Computed values

| Crystal | Symmetry | Case | Theory | Remark | Result |
|---|---|---|---|---|---|
| LiIr2Ge2 | I4/mmm | - | GGA-PBEsol | - | lowest optical phonon at the zone centre (negative if imaginary) 95.20 cm⁻¹ |
| trigonal ordered Al0.25Ga0.75P | P3m1 | sheared by +5.4% between the [0001] and [1-100] axes | EV93 | - | calculated smallest direct gap 1.816 eV |
| gamma-molybdenum monocarbide | P-6m2 | (0001) in-plane biaxial strain of +1% | HSE03 | - | volume 10 Å³ per atom |
| monoclinic Hg2Cd4TeSSe4 | Cm | - | r²SCAN | - | volume 29 Å³ per atom |
| Ba2Cu2STeSe | Cm | - | r²SCAN | - | volume 26 Å³ per atom |
| hexagonal Ti2AuAgAl2 | P-6m2 | - | SCAN+rVV10 | - | calculated band gap 0.0 eV |
| GaAlN2 | R3m | - | PET-OMat-S (machine-learned potential) | without LO-TO splitting | highest zone-center phonon frequency 769 cm⁻¹ |
| RuCu2Al | Pmmm | - | DFT-LDA | - | volume 12 Å³ per atom |
| monoclinic BaNi2As2 | C2/m | - | r²SCAN | - | formation energy -0.8 eV per atom |
| cubic Sc2Rh6B | Fm-3m | in the Ti2Rh6B lattice | DFT-LDA | - | calculated band gap 0.0 eV |
| In2Ga2S5Se | C2 | -1.5% uniaxial strain along [100] | GGA-PBEsol | - | lowest optical phonon at the zone centre (negative if imaginary) 57.72 cm⁻¹ |
| MgZnMo2N4 | P-3m1 | - | PET-OMat-S (machine-learned potential) | - | bulk modulus 246 GPa |
| CsWBr6 | R-3m | +4.5% biaxial strain in the (0001) plane | HSE | - | volume 40 Å³ per atom |
| rhombohedral NaScBi2O6 | R3 | - | SevenNet-0 (machine-learned potential) | - | formation energy -1.8 eV per atom |
| monoclinic Ca2SnF8 | C2/m | - | PET-MAD-S 1.6 (machine-learned potential) | - | formation energy -3.6 eV per atom |
| NbS | P-6m2 | +2% biaxial strain in the (10-10) plane | MS-B86bl | - | density of states within about 0.2 eV of the Fermi level 0.639 states/eV per atom; mean Fermi velocity 5.770 10⁵ m/s; energy relative to the unstrained cell 12.66 meV/atom; mean in-plane stress, positive in tension 6.706 GPa |
| trigonal Mg2CdZn3O6 | P3m1 | - | MACE-MPA-0 (machine-learned potential) | - | lowest optical phonon at the zone centre (negative if imaginary) 59.15 cm⁻¹ |
| trigonal AgPbIrH6 | P3m1 | - | TASK | - | calculated smallest direct gap 3.115 eV |
| trigonal Pb2CdI6 | P-31m | - | CHGNet 0.3.0+D3(BJ) (machine-learned potential) | without LO-TO splitting | highest zone-center phonon frequency 96 cm⁻¹ |
| tetragonal TiZrGe2As2 | P4mm | - | OFR2 | - | density of states within about 0.2 eV of the Fermi level 0.366 states/eV per atom |
| monoclinic In4SSeTe4 | Pm | - | HISS | - | calculated smallest direct gap 0.529 eV |
| monoclinic MgWS4 | P2/c | (100) in-plane biaxial strain of -3% | r²SCAN | - | calculated band gap 0.2 eV |
| tetragonal NbV2Rh3 | P4/mmm | - | rVV10 | - | volume 15 Å³ per atom |
| trigonal KLiPdCl6 | P312 | (11-20) biaxial strain, ε_∥ = -2.4%, ε_⊥ = 0 | GGA-PBEsol | - | calculated smallest direct gap 1.552 eV |